DFT results

With PBE0-D3(BJ)/SMD//B3LYP-D4, we obtain for the aqueous cleavage of the Si-C bond of Si(OH)3-CH=CH2 (a cluster model of a low-k film, as made or after a plasma) by acid hydrolysis with H3O⁺ (3 additional explicit water molecules, 1 M etchant, direct pathway without adduct formation) (remark: this method missed its lab check; the change with temperature is unreliable; probably too high, as the hydronium must stay beside the bond) a log10 of the Eyring rate per bond in s⁻¹ (80 °C, 1 mol/L of etchant) of -7.6 and a log10 of the Eyring rate per bond in s⁻¹ (160 °C, 1 mol/L of etchant) of -5.7.
Calculations on the reaction OH* + CF3COOH → O2CCF3* + H2O (surface group's replacement) on hydroxylated monoclinic-phase ZrO₂ (1̄11), bridging OH site density 4.5 per nm² (1.33 nm² supercell) with HSE06-D3(BJ)//r2SCAN+rVV10 (remark: not checked against measurements; a barrierless path may exist; a higher saddle may lie on the way; a lower path may exist; the product isn't quite the equation's; the saddle covers only a later part of the step) yield an activation barrier (from the start of the path) of 0.11 eV, a transition-state energy (relative to the separated reactants) of -1.66 eV, a reverse barrier (from the adsorbed products) of 0.31 eV and an overall barrier (largest rise from any state to a later one, desorption included) of 0.93 eV.
Calculations on Th segregated at the Σ9 (221)[11̄0] symmetric tilt grain boundary in fcc Ir (most stable site, solute coverage of 1 atom per 0.89 nm²) with r2SCAN yield a shortest Th-Ir distance from the solute of 2.59 Å, a Bader charge of the Th solute of 1.81 e and a Voronoi volume of the Th solute of 18.1 Å³.
Calculations on C on O's site in HfZrO4 in Pc (polar orthorhombic phase, Hf and Zr in alternate (001) planes, charge +1, spin 1/2, on the O site with 2 Hf and 2 Zr at a mean 2.19 Å, about C1 symmetry, nucleus: O with 2 Zr at 2.04 to 2.18 Å and 1 Hf at 2.10 Å, 2.72 Å from the atom with the most spin) with DD-PBE0 on HSE06 geometries (remark: this charge is never the stable one) yield an isotropic ¹⁷O hyperfine coupling a of -10.0 MHz, an axial ¹⁷O hyperfine coupling b (A∥ = a + 2b) of -5.04 MHz, a quadrupole coupling eQVzz/h of ¹⁷O of 1.43 MHz and a net spin on the atom (in its Voronoi cell) of 0.035 electrons.